Relaxed structures from a DFT study of interstitial He at the C core of the basal 90° Shockley partial in SiC (P63mc)

They can include metastable forms and reference structures, such as a clean host or a free molecule. Learned potentials proposed many of the starting structures, and made any amorphous part.

The defect in the dipole's cell (C448HeSi448, charge +2), relaxed in r2SCAN:
897
Lattice="19.5304 -20.1947 -1.4829 17.7455 20.1947 1.5496 0 0 12.3107" pbc="T T T"
C 7.012 -2.97 -0.11
Si 5.327 -2.264 -0.075
C 19.096 -17.972 -0.006
Si 20.905 -17.352 0.002
C 20.986 -15.458 0.012
C 15.687 -15.419 -0.001
Si 17.466 -14.796 0.008
Si 22.785 -14.841 0.019
C 17.499 -12.905 0.021
C 22.817 -12.932 0.031
Si 15.739 -12.266 0.018
Si 21.045 -12.292 0.029
Si 26.394 -12.321 0.044
C 10.431 -10.403 0.016
C 15.735 -10.39 0.028
C 21.053 -10.395 0.04
C 26.4 -10.401 0.049
Si 13.962 -9.766 0.025
Si 19.273 -9.761 0.037
Si 24.619 -9.757 0.048
C 8.647 -7.947 -0.009
C 13.937 -7.889 0.035
C 19.25 -7.864 0.049
C 29.969 -7.827 0.049
Si 10.416 -7.342 0.019
Si 15.695 -7.253 0.044
C 10.41 -5.495 0.033
C 31.801 -5.316 0.032
Si 6.932 -4.847 -0.044
Si 28.175 -4.6 0.037
C 33.712 -2.811 0.011
C 28.168 -2.619 0.009
Si 31.951 -2.156 -0.006
C 24.614 -7.837 0.058
Si 21.022 -7.236 0.056
Si 26.396 -7.191 0.06
C 15.645 -5.371 0.06
C 20.97 -5.341 0.072
C 26.381 -5.264 0.072
Si 12.143 -4.815 0.052
Si 17.395 -4.727 0.068
Si 22.737 -4.701 0.08
C 12.107 -2.939 0.084
C 17.291 -2.835 0.085
C 22.629 -2.802 0.105
Si 10.351 -2.413 0.097
Si 15.497 -2.217 0.084
Si 20.798 -2.192 0.096
Si 26.249 -2.106 0.116
C 15.308 -0.331 0.096
C 20.597 -0.305 0.111
Si 13.502 0.288 0.114
Si 18.784 0.324 0.097
Si 24.061 0.387 0.162
C 25.929 -0.221 0.27
C 10.002 -0.584 0.357
C 8.493 -0.542 1.013
C 29.614 -0.203 1.341
Si 7.898 -2.371 1.403
Si 18.244 -17.331 1.533
C 18.326 -15.441 1.545
Si 14.837 -14.764 1.539
Si 7.765 -7.349 1.524
C 7.778 -5.502 1.498
C 4.406 -2.899 1.466
C 30.985 -2.762 1.543
Si 2.693 -2.234 1.488
Si 34.65 -2.189 1.545
Si 29.202 -2.076 1.513
C 2.961 -0.342 1.503
C 34.848 -0.291 1.517
Si 4.822 0.234 1.522
Si 36.667 0.333 1.535
Si 31.414 0.398 1.456
C 4.987 2.148 1.505
C 31.582 2.281 1.516
Si 6.86 2.763 1.468
Si 33.363 2.893 1.532
Si 28.166 3.045 1.541
C 6.85 4.669 1.505
C 28.183 4.881 1.545
Si 8.654 5.3 1.547
Si 29.953 5.469 1.547
C 8.646 7.226 1.544
C 12.21 9.784 1.543
Si 10.431 10.434 1.538
Si 15.776 10.408 1.547
C 15.793 12.31 1.533
C 21.095 12.281 1.538
Si 17.577 12.928 1.533
Si 22.868 12.886 1.536
Si 12.237 12.97 1.528
C 17.629 14.822 1.519
C 22.903 14.761 1.517
Si 19.421 15.445 1.517
Si 14.087 15.481 1.513
C 19.532 17.343 1.501
Si 17.794 17.991 1.5
Si 20.114 -14.816 1.551
C 25.493 -12.954 1.575
C 14.857 -12.885 1.554
C 20.151 -12.917 1.564
Si 13.094 -12.255 1.552
Si 18.386 -12.281 1.562
Si 23.717 -12.305 1.572
C 13.086 -10.392 1.561
C 18.388 -10.393 1.573
C 23.726 -10.397 1.583
Si 11.311 -9.786 1.559
Si 16.614 -9.759 1.57
Si 21.943 -9.761 1.582
Si 27.292 -9.756 1.591
C 11.295 -7.923 1.566
C 16.587 -7.87 1.582
C 21.928 -7.855 1.593
C 27.293 -7.825 1.597
Si 13.051 -7.282 1.577
Si 18.352 -7.242 1.59
Si 23.705 -7.219 1.599
Si 29.076 -7.184 1.588
C 13.016 -5.411 1.596
C 18.297 -5.354 1.606
C 23.666 -5.314 1.615
C 29.087 -5.244 1.578
Si 9.536 -4.9 1.572
Si 14.755 -4.747 1.603
Si 20.055 -4.717 1.614
Si 25.444 -4.659 1.619
Si 30.916 -4.67 1.569
C 9.559 -3.073 1.607
C 14.669 -2.857 1.626
C 19.945 -2.822 1.633
C 25.36 -2.749 1.648
Si 12.893 -2.256 1.628
Si 18.134 -2.202 1.628
Si 23.495 -2.169 1.646
C 17.944 -0.316 1.639
Si 16.131 0.313 1.642
C 10.586 2.12 1.584
C 15.958 2.205 1.617
C 21.265 2.229 1.624
C 26.437 2.398 1.629
Si 12.357 2.799 1.597
Si 17.716 2.84 1.614
Si 22.993 2.886 1.628
C 12.27 4.695 1.579
C 17.629 4.728 1.593
C 22.932 4.763 1.598
Si 14.046 5.345 1.581
Si 19.389 5.368 1.593
Si 24.669 5.441 1.587
C 14.006 7.249 1.566
C 19.347 7.258 1.574
C 24.65 7.305 1.571
C 29.957 7.331 1.56
Si 12.217 7.873 1.556
Si 17.564 7.881 1.569
Si 22.872 7.899 1.572
Si 28.184 7.938 1.56
C 17.551 9.771 1.553
C 22.857 9.767 1.557
Si 21.088 10.396 1.553
Si 26.398 10.39 1.556
C 12.711 -0.366 1.665
C 23.255 -0.282 1.686
Si 10.928 0.223 1.723
Si 21.431 0.342 1.651
He 6.758 0.626 1.669
Si 26.633 0.562 1.867
Si 8.384 0.214 2.822
Si 28.821 0.569 2.82
C 6.963 -3.028 2.92
Si 6.916 -4.873 3.014
Si 5.261 -2.355 3.036
C 32.197 -0.263 3.014
Si 2.047 0.31 3.013
C 7.885 2.128 2.975
C 2.239 2.201 3.02
Si 4.071 2.804 3.02
C 4.136 4.707 3.035
Si 5.943 5.321 3.038
Si 22.052 15.403 3.048
C 16.87 17.36 3.038
C 19.095 -17.974 3.07
Si 20.901 -17.352 3.075
C 20.985 -15.458 3.087
C 15.687 -15.419 3.077
Si 17.467 -14.797 3.085
Si 22.782 -14.838 3.09
C 17.499 -12.906 3.098
C 22.817 -12.93 3.106
Si 15.739 -12.267 3.095
Si 21.045 -12.292 3.106
Si 26.393 -12.322 3.119
C 10.429 -10.402 3.094
C 15.735 -10.39 3.106
C 21.053 -10.395 3.117
C 26.4 -10.402 3.126
Si 13.963 -9.765 3.103
Si 19.274 -9.761 3.115
Si 24.619 -9.758 3.125
C 8.644 -7.939 3.074
C 13.939 -7.888 3.114
C 19.251 -7.864 3.127
C 24.614 -7.837 3.136
C 29.969 -7.829 3.127
Si 10.41 -7.324 3.105
Si 15.696 -7.251 3.123
Si 21.022 -7.235 3.134
Si 26.395 -7.191 3.138
C 10.394 -5.467 3.122
C 15.645 -5.369 3.14
C 26.38 -5.263 3.15
C 31.801 -5.317 3.112
Si 12.125 -4.787 3.13
Si 17.394 -4.726 3.147
Si 28.173 -4.596 3.112
C 33.713 -2.81 3.089
C 28.161 -2.61 3.081
Si 10.297 -2.315 3.143
Si 31.949 -2.16 3.073
Si 34.021 0.355 3.054
C 34.195 2.242 3.071
C 29.014 2.403 3.051
Si 9.65 2.78 3.102
Si 30.772 2.962 3.058
C 9.582 4.68 3.096
C 14.954 4.717 3.128
C 20.288 4.738 3.136
C 25.554 4.838 3.13
C 30.814 4.826 3.081
Si 11.359 5.329 3.112
Si 16.723 5.357 3.128
Si 22.037 5.388 3.133
Si 27.306 5.483 3.093
C 11.33 7.241 3.097
C 16.681 7.254 3.11
C 22.003 7.269 3.114
C 27.3 7.336 3.098
Si 9.541 7.866 3.086
Si 14.894 7.877 3.104
Si 20.223 7.885 3.11
Si 25.523 7.924 3.107
C 9.539 9.789 3.078
C 14.884 9.776 3.089
C 20.207 9.765 3.094
C 25.513 9.78 3.098
Si 13.106 10.417 3.083
Si 18.436 10.401 3.09
Si 23.737 10.389 3.094
C 13.12 12.331 3.07
C 18.449 12.295 3.074
C 23.736 12.258 3.078
Si 14.913 12.942 3.069
Si 20.225 12.91 3.074
C 14.961 14.841 3.055
C 20.271 14.796 3.057
Si 16.764 15.46 3.054
C 20.971 -5.34 3.15
Si 22.739 -4.7 3.159
C 12.063 -2.898 3.159
C 17.287 -2.833 3.166
C 22.633 -2.8 3.183
Si 15.491 -2.214 3.17
Si 20.801 -2.191 3.174
Si 26.229 -2.099 3.193
C 5.609 -0.528 3.227
C 10.089 -0.424 3.248
C 15.287 -0.329 3.195
C 20.604 -0.304 3.189
Si 13.469 0.29 3.223
Si 18.786 0.325 3.178
Si 24.043 0.378 3.244
C 13.271 2.183 3.162
C 18.622 2.216 3.158
C 23.878 2.263 3.174
Si 15.041 2.826 3.154
Si 20.367 2.854 3.159
Si 25.57 2.987 3.157
C 25.847 -0.228 3.342
C 7.153 -0.518 3.994
C 29.527 -0.194 4.417
Si 7.686 -2.351 4.467
Si 31.399 0.409 4.538
C 4.944 2.146 4.546
Si 6.827 2.734 4.499
Si 18.245 -17.332 4.611
C 23.661 -15.483 4.625
C 18.328 -15.442 4.622
Si 14.838 -14.766 4.618
Si 20.115 -14.816 4.629
C 25.492 -12.956 4.65
C 14.856 -12.887 4.631
C 20.152 -12.917 4.642
Si 13.093 -12.255 4.629
Si 18.386 -12.281 4.64
Si 23.716 -12.306 4.649
C 13.085 -10.392 4.638
Si 11.311 -9.785 4.634
Si 16.615 -9.759 4.648
C 11.296 -7.922 4.638
Si 7.761 -7.333 4.606
C 7.759 -5.476 4.583
Si 9.497 -4.827 4.635
Si 30.913 -4.667 4.647
C 4.374 -2.939 4.579
C 30.976 -2.754 4.62
Si 2.665 -2.241 4.568
Si 34.65 -2.189 4.623
Si 29.183 -2.08 4.593
C 2.833 -0.341 4.562
C 34.853 -0.293 4.593
Si 4.628 0.252 4.588
Si 36.664 0.331 4.611
C 31.576 2.285 4.595
Si 33.363 2.892 4.61
Si 28.177 3.034 4.604
C 6.836 4.658 4.56
C 28.183 4.872 4.623
Si 8.643 5.288 4.621
Si 29.953 5.467 4.623
C 8.642 7.22 4.622
C 14.003 7.246 4.645
C 24.649 7.307 4.649
C 29.955 7.33 4.637
Si 12.214 7.87 4.639
Si 17.563 7.88 4.647
Si 22.872 7.9 4.65
Si 28.183 7.939 4.638
C 12.21 9.782 4.625
C 17.55 9.769 4.631
C 22.857 9.767 4.636
Si 10.431 10.433 4.618
Si 15.775 10.406 4.626
Si 21.085 10.393 4.631
Si 26.397 10.395 4.636
C 15.791 12.309 4.611
C 21.09 12.275 4.616
Si 17.575 12.925 4.61
Si 22.861 12.878 4.614
Si 12.237 12.969 4.608
C 22.886 14.747 4.596
C 17.625 14.818 4.596
Si 19.416 15.436 4.594
Si 14.087 15.481 4.591
C 19.523 17.333 4.575
Si 17.786 17.987 4.572
C 17.977 19.885 4.553
C 18.389 -10.393 4.651
C 23.726 -10.398 4.66
Si 21.943 -9.762 4.659
Si 27.291 -9.758 4.668
C 16.588 -7.87 4.66
C 21.928 -7.855 4.671
C 27.293 -7.825 4.674
Si 13.049 -7.277 4.65
Si 18.352 -7.242 4.668
Si 23.705 -7.219 4.677
Si 29.076 -7.184 4.665
C 13.009 -5.402 4.666
C 18.297 -5.353 4.684
C 23.667 -5.314 4.693
C 29.085 -5.243 4.654
Si 14.747 -4.741 4.679
Si 20.055 -4.716 4.692
Si 25.444 -4.659 4.699
C 9.453 -2.932 4.659
C 14.646 -2.849 4.701
C 19.944 -2.821 4.71
C 25.361 -2.749 4.733
Si 12.857 -2.243 4.709
Si 18.133 -2.201 4.707
Si 23.494 -2.166 4.729
C 17.943 -0.314 4.719
Si 16.126 0.314 4.727
Si 21.43 0.341 4.736
C 10.545 2.129 4.692
C 15.957 2.206 4.699
C 21.264 2.23 4.704
C 26.444 2.387 4.7
Si 12.334 2.787 4.696
Si 17.715 2.84 4.694
Si 22.992 2.887 4.705
C 12.26 4.687 4.66
C 17.629 4.728 4.672
C 22.932 4.764 4.677
Si 14.039 5.34 4.664
Si 19.388 5.367 4.671
Si 24.668 5.443 4.666
C 19.347 7.257 4.652
C 12.581 -0.362 4.781
C 23.246 -0.28 4.775
Si 10.707 0.232 4.841
Si 26.56 0.56 4.881
Si 7.166 0.215 5.813
Si 28.899 0.573 5.966
C 7.647 2.087 6.048
C 8.642 -7.936 6.149
Si 6.897 -4.858 6.112
C 6.93 -2.998 6.058
Si 5.244 -2.284 6.112
Si 31.952 -2.157 6.148
C 5.407 -0.385 6.13
C 32.208 -0.262 6.079
Si 2.014 0.312 6.105
Si 34.023 0.354 6.126
C 2.231 2.202 6.097
C 34.197 2.241 6.148
C 29.001 2.399 6.137
Si 4.058 2.814 6.089
Si 30.777 2.962 6.142
Si 5.939 5.317 6.107
C 13.12 12.329 6.149
Si 14.913 12.941 6.147
C 14.96 14.84 6.133
C 20.259 14.785 6.138
Si 22.036 15.382 6.142
Si 16.763 15.459 6.132
C 16.869 17.359 6.116
C 19.093 -17.973 6.152
Si 20.9 -17.35 6.158
C 20.985 -15.457 6.167
C 15.689 -15.42 6.155
Si 17.468 -14.797 6.163
Si 22.782 -14.837 6.17
C 17.5 -12.906 6.176
C 22.817 -12.93 6.185
Si 15.739 -12.267 6.173
Si 21.045 -12.292 6.184
Si 26.391 -12.326 6.197
C 10.428 -10.401 6.169
C 15.735 -10.389 6.183
C 21.053 -10.396 6.195
C 26.399 -10.404 6.204
Si 13.962 -9.764 6.179
Si 19.274 -9.761 6.193
Si 24.619 -9.759 6.203
C 13.938 -7.886 6.187
C 19.251 -7.864 6.205
C 24.614 -7.838 6.214
C 29.969 -7.829 6.205
Si 10.406 -7.317 6.164
Si 15.695 -7.25 6.198
Si 21.022 -7.236 6.212
Si 26.396 -7.192 6.216
C 10.384 -5.455 6.168
C 15.642 -5.367 6.214
C 20.971 -5.341 6.227
C 26.381 -5.265 6.228
C 31.801 -5.317 6.187
Si 12.12 -4.79 6.202
Si 17.391 -4.725 6.223
Si 22.738 -4.701 6.236
Si 28.175 -4.6 6.193
C 12.047 -2.907 6.23
C 17.28 -2.831 6.241
C 33.714 -2.811 6.166
C 28.169 -2.619 6.165
Si 10.274 -2.351 6.242
Si 15.48 -2.212 6.243
C 13.264 2.178 6.243
C 18.622 2.216 6.236
C 23.883 2.265 6.249
Si 9.537 2.677 6.188
Si 15.036 2.822 6.233
Si 20.367 2.855 6.237
Si 25.577 2.985 6.246
C 9.528 4.619 6.177
C 14.95 4.713 6.207
C 20.288 4.738 6.214
C 25.557 4.836 6.204
C 30.81 4.824 6.16
Si 11.327 5.294 6.19
Si 16.721 5.355 6.207
Si 22.036 5.388 6.211
Si 27.306 5.483 6.169
C 11.315 7.22 6.175
C 16.679 7.252 6.188
C 22.002 7.269 6.192
C 27.3 7.337 6.174
Si 9.534 7.861 6.164
Si 14.891 7.874 6.183
Si 20.222 7.884 6.189
Si 25.523 7.925 6.184
C 9.538 9.785 6.156
C 14.883 9.773 6.167
C 20.206 9.763 6.173
C 25.512 9.781 6.176
Si 13.105 10.415 6.162
Si 18.434 10.398 6.168
Si 23.737 10.391 6.172
C 18.444 12.291 6.153
C 23.735 12.261 6.157
Si 20.219 12.903 6.152
C 22.63 -2.802 6.261
Si 20.799 -2.191 6.252
Si 26.25 -2.106 6.271
C 15.264 -0.328 6.267
C 20.597 -0.305 6.268
Si 13.428 0.286 6.301
Si 18.784 0.325 6.256
Si 24.062 0.387 6.317
C 25.931 -0.221 6.425
C 9.832 -0.523 6.487
C 8.231 -0.559 7.109
Si 7.85 -2.388 7.545
C 29.617 -0.203 7.496
C 2.846 -0.328 7.649
Si 4.65 0.291 7.646
Si 31.417 0.397 7.612
C 4.913 2.179 7.637
Si 6.762 2.766 7.599
C 17.955 19.885 7.645
Si 18.247 -17.331 7.693
C 23.658 -15.477 7.712
C 18.328 -15.442 7.702
Si 14.838 -14.764 7.694
Si 20.117 -14.816 7.71
C 25.491 -12.952 7.732
C 14.857 -12.885 7.709
C 20.153 -12.917 7.721
Si 13.094 -12.255 7.706
Si 18.387 -12.281 7.718
Si 23.715 -12.306 7.729
C 13.085 -10.391 7.714
C 18.389 -10.393 7.728
C 23.725 -10.397 7.739
Si 11.31 -9.783 7.707
Si 16.614 -9.759 7.725
Si 21.943 -9.761 7.737
Si 27.291 -9.759 7.746
C 11.292 -7.919 7.705
C 16.587 -7.87 7.736
C 21.928 -7.855 7.749
Si 7.759 -7.34 7.684
Si 13.048 -7.28 7.724
Si 18.352 -7.242 7.744
Si 29.076 -7.185 7.743
C 7.765 -5.486 7.66
C 13.008 -5.407 7.738
C 29.087 -5.244 7.733
Si 9.525 -4.889 7.722
Si 30.916 -4.67 7.725
C 4.382 -2.9 7.654
C 30.986 -2.762 7.699
Si 2.666 -2.225 7.653
Si 34.646 -2.189 7.705
Si 29.203 -2.076 7.669
C 34.84 -0.292 7.679
Si 36.654 0.332 7.701
C 31.583 2.28 7.672
Si 33.366 2.891 7.688
Si 28.167 3.044 7.696
C 6.818 4.673 7.65
C 12.245 4.674 7.736
C 17.628 4.727 7.749
C 28.183 4.881 7.7
Si 8.629 5.28 7.702
Si 14.029 5.333 7.739
Si 19.387 5.367 7.749
Si 24.669 5.441 7.743
Si 29.953 5.469 7.702
C 8.639 7.214 7.701
C 13.998 7.24 7.722
C 19.346 7.257 7.73
C 24.65 7.305 7.726
C 29.956 7.332 7.715
Si 12.208 7.861 7.714
Si 17.563 7.879 7.725
Si 22.872 7.899 7.727
Si 28.183 7.939 7.714
C 12.207 9.777 7.7
C 17.549 9.768 7.71
C 22.857 9.767 7.713
Si 10.43 10.431 7.694
Si 15.775 10.405 7.704
Si 21.085 10.392 7.71
Si 26.396 10.396 7.712
C 15.79 12.308 7.689
C 21.088 12.273 7.694
Si 17.574 12.925 7.689
Si 22.86 12.875 7.696
Si 12.236 12.969 7.684
C 22.881 14.74 7.683
C 17.622 14.818 7.676
Si 19.411 15.438 7.676
Si 14.087 15.481 7.669
C 19.514 17.335 7.663
Si 17.778 17.988 7.657
C 27.293 -7.826 7.752
Si 23.705 -7.22 7.755
C 18.296 -5.353 7.759
C 23.667 -5.315 7.77
Si 14.745 -4.743 7.753
Si 20.055 -4.717 7.768
Si 25.444 -4.66 7.774
C 9.533 -3.055 7.762
C 14.642 -2.851 7.775
C 19.943 -2.821 7.787
C 25.361 -2.749 7.804
Si 12.85 -2.251 7.782
Si 18.13 -2.201 7.781
Si 23.497 -2.169 7.801
C 17.938 -0.315 7.793
C 23.257 -0.282 7.841
Si 16.118 0.312 7.797
Si 21.434 0.342 7.805
C 10.512 2.094 7.763
C 15.956 2.204 7.773
C 21.267 2.23 7.779
C 26.438 2.398 7.785
Si 12.312 2.773 7.766
Si 17.715 2.84 7.77
Si 22.994 2.886 7.783
C 22.933 4.763 7.753
C 12.56 -0.37 7.855
Si 10.676 0.198 7.953
Si 26.634 0.562 8.022
Si 7.451 0.211 8.866
Si 28.822 0.569 8.975
C 6.992 -2.973 9.123
C 5.581 -0.367 9.107
C 7.68 2.103 9.114
C 19.099 -17.972 9.234
Si 20.907 -17.352 9.244
C 15.687 -15.418 9.232
Si 17.467 -14.796 9.241
C 10.43 -10.401 9.246
C 8.644 -7.942 9.226
Si 10.413 -7.338 9.249
Si 6.921 -4.847 9.186
C 33.712 -2.81 9.248
C 28.162 -2.61 9.237
Si 5.306 -2.261 9.159
Si 31.949 -2.159 9.23
C 32.197 -0.263 9.173
Si 2.033 0.316 9.187
Si 34.021 0.355 9.217
C 2.23 2.207 9.184
C 34.197 2.242 9.229
C 29.014 2.403 9.206
Si 4.051 2.822 9.181
Si 30.773 2.962 9.213
C 30.814 4.827 9.236
Si 5.934 5.326 9.195
Si 27.306 5.483 9.248
Si 9.534 7.86 9.24
C 9.538 9.785 9.233
C 14.882 9.772 9.244
Si 13.104 10.414 9.237
Si 18.435 10.401 9.246
C 13.12 12.329 9.225
C 18.447 12.294 9.23
C 23.735 12.257 9.236
Si 14.912 12.941 9.225
Si 20.223 12.91 9.23
C 14.959 14.841 9.212
C 20.265 14.795 9.217
Si 22.043 15.405 9.216
Si 16.762 15.46 9.213
C 16.866 17.36 9.2
C 20.987 -15.458 9.25
Si 22.785 -14.84 9.257
C 17.499 -12.905 9.254
C 22.818 -12.932 9.267
Si 15.739 -12.267 9.25
Si 21.046 -12.293 9.263
Si 26.392 -12.324 9.277
C 15.735 -10.39 9.26
C 21.053 -10.396 9.273
C 26.399 -10.404 9.283
Si 13.962 -9.766 9.256
Si 19.274 -9.761 9.27
Si 24.619 -9.759 9.281
C 13.937 -7.889 9.263
C 19.251 -7.864 9.282
C 24.614 -7.838 9.292
C 29.969 -7.829 9.282
Si 15.694 -7.252 9.274
Si 21.022 -7.235 9.289
Si 26.395 -7.192 9.293
C 10.402 -5.49 9.259
C 15.643 -5.369 9.289
C 20.971 -5.341 9.304
C 26.38 -5.263 9.305
C 31.801 -5.317 9.267
Si 12.132 -4.807 9.284
Si 17.391 -4.726 9.299
Si 22.739 -4.7 9.313
Si 28.173 -4.597 9.268
C 12.078 -2.924 9.317
C 17.282 -2.833 9.316
C 22.634 -2.8 9.337
Si 10.311 -2.395 9.332
Si 15.483 -2.215 9.315
Si 20.802 -2.191 9.328
Si 26.23 -2.099 9.348
C 15.267 -0.33 9.337
C 20.607 -0.304 9.342
Si 18.79 0.325 9.327
C 13.26 2.174 9.31
C 18.625 2.216 9.311
C 23.878 2.263 9.329
Si 9.55 2.69 9.264
Si 15.033 2.82 9.305
Si 20.369 2.855 9.313
Si 25.57 2.987 9.312
C 9.534 4.624 9.256
C 14.948 4.711 9.282
C 20.289 4.738 9.291
C 25.554 4.838 9.285
Si 11.328 5.295 9.268
Si 16.719 5.355 9.283
Si 22.037 5.388 9.288
C 11.315 7.22 9.254
C 16.678 7.252 9.266
C 22.003 7.269 9.269
C 27.3 7.337 9.253
Si 14.89 7.873 9.259
Si 20.223 7.884 9.266
Si 25.523 7.924 9.261
C 20.207 9.764 9.251
C 25.513 9.78 9.252
Si 23.737 10.389 9.251
Si 13.433 0.281 9.368
Si 24.044 0.378 9.399
C 25.848 -0.228 9.498
C 9.894 -0.562 9.604
C 8.316 -0.556 10.27
Si 7.886 -2.386 10.638
C 29.526 -0.194 10.572
C 7.773 -5.486 10.738
C 4.42 -2.883 10.711
Si 2.696 -2.222 10.721
Si 29.183 -2.08 10.749
C 2.92 -0.327 10.707
Si 4.761 0.281 10.686
Si 31.397 0.41 10.695
C 4.945 2.172 10.71
Si 6.788 2.762 10.68
C 6.829 4.671 10.729
Si 14.087 15.481 10.748
C 19.52 17.34 10.744
Si 17.783 17.991 10.738
C 17.968 19.888 10.727
Si 18.245 -17.329 10.768
C 18.327 -15.44 10.779
Si 14.837 -14.765 10.773
Si 20.114 -14.815 10.787
C 25.494 -12.956 10.812
C 14.856 -12.887 10.786
C 20.151 -12.916 10.799
Si 13.094 -12.256 10.784
Si 18.386 -12.281 10.795
Si 23.717 -12.306 10.808
C 13.087 -10.394 10.793
C 18.388 -10.393 10.806
C 23.726 -10.397 10.817
Si 11.313 -9.79 10.788
Si 16.614 -9.759 10.803
Si 21.943 -9.762 10.815
Si 27.291 -9.756 10.823
C 11.298 -7.931 10.79
C 16.586 -7.87 10.813
C 21.928 -7.855 10.826
C 27.293 -7.825 10.829
Si 7.762 -7.342 10.76
Si 13.052 -7.287 10.804
Si 18.351 -7.242 10.822
Si 23.705 -7.219 10.832
Si 29.076 -7.184 10.82
C 13.018 -5.417 10.819
C 18.297 -5.354 10.836
C 23.666 -5.314 10.848
C 29.085 -5.243 10.809
Si 9.537 -4.906 10.804
Si 14.753 -4.747 10.832
Si 20.055 -4.717 10.845
Si 30.913 -4.667 10.802
C 9.558 -3.076 10.85
C 30.975 -2.754 10.776
Si 34.651 -2.188 10.783
C 34.858 -0.291 10.758
Si 36.672 0.333 10.781
C 10.532 2.087 10.835
C 15.962 2.205 10.844
C 31.575 2.286 10.751
Si 12.325 2.774 10.839
Si 17.718 2.84 10.844
Si 33.363 2.894 10.767
Si 28.177 3.034 10.759
C 12.252 4.676 10.813
C 17.63 4.727 10.825
C 22.932 4.764 10.832
C 28.183 4.873 10.778
Si 8.636 5.285 10.781
Si 14.034 5.335 10.815
Si 19.389 5.368 10.825
Si 24.668 5.443 10.821
Si 29.953 5.467 10.777
C 8.641 7.218 10.779
C 14 7.242 10.8
C 19.347 7.257 10.807
C 24.649 7.306 10.804
C 29.956 7.33 10.792
Si 12.211 7.864 10.79
Si 17.564 7.88 10.802
Si 22.871 7.9 10.805
Si 28.184 7.94 10.792
C 12.208 9.779 10.777
C 17.55 9.77 10.787
C 22.857 9.767 10.791
Si 10.43 10.432 10.771
Si 15.776 10.407 10.78
Si 21.087 10.396 10.787
Si 26.396 10.393 10.79
C 15.792 12.309 10.766
C 21.093 12.28 10.771
Si 17.576 12.928 10.767
Si 22.865 12.885 10.771
Si 12.236 12.969 10.762
C 17.626 14.821 10.754
C 22.896 14.758 10.754
Si 19.416 15.444 10.754
Si 25.444 -4.659 10.854
C 14.661 -2.856 10.854
C 19.945 -2.822 10.863
C 25.361 -2.749 10.888
Si 12.878 -2.257 10.863
Si 18.134 -2.202 10.856
Si 23.494 -2.167 10.883
C 12.608 -0.373 10.933
C 17.948 -0.316 10.863
C 23.246 -0.281 10.93
Si 16.136 0.312 10.863
Si 21.431 0.341 10.89
C 21.265 2.229 10.858
C 26.444 2.387 10.856
Si 22.992 2.887 10.86
Si 10.74 0.182 11.041
Si 26.56 0.56 11.037
Si 7.555 0.207 11.949
Si 28.897 0.573 12.121
C 5.642 -0.378 12.197
C 32.207 -0.261 12.235
C 7.719 2.107 12.194
Si 2.093 0.31 12.262
Si 34.021 0.356 12.282
C 2.253 2.2 12.265
C 34.196 2.243 12.304
C 29.001 2.4 12.292
Si 9.585 2.704 12.336
Si 4.085 2.797 12.272
Si 30.775 2.962 12.297
C 9.548 4.635 12.331
C 4.141 4.702 12.278
C 30.81 4.825 12.315
Si 5.945 5.317 12.278
Si 11.34 5.305 12.344
Si 27.307 5.483 12.324
C 11.32 7.227 12.331
C 16.681 7.254 12.342
C 22.002 7.268 12.347
C 27.301 7.337 12.329
Si 9.538 7.865 12.317
Si 14.893 7.876 12.335
Si 20.223 7.885 12.344
Si 25.523 7.924 12.338
C 9.539 9.788 12.31
C 14.884 9.775 12.32
C 20.207 9.766 12.328
C 25.512 9.779 12.33
Si 13.106 10.417 12.314
Si 18.437 10.403 12.323
Si 23.737 10.39 12.327
C 13.121 12.33 12.303
C 18.451 12.298 12.308
C 23.737 12.259 12.312
Si 14.914 12.942 12.302
Si 20.228 12.915 12.307
C 14.961 14.841 12.289
C 20.276 14.802 12.293
Si 22.059 15.417 12.286
Si 16.764 15.461 12.29
C 16.87 17.361 12.277
C 13.285 2.181 12.38
C 18.622 2.215 12.39
C 23.883 2.265 12.405
Si 15.048 2.827 12.378
Si 20.367 2.855 12.391
Si 25.576 2.985 12.402
C 14.957 4.717 12.358
C 20.288 4.738 12.369
C 25.557 4.836 12.359
Si 16.725 5.358 12.359
Si 22.036 5.387 12.366
C 18.003 19.887 13.803
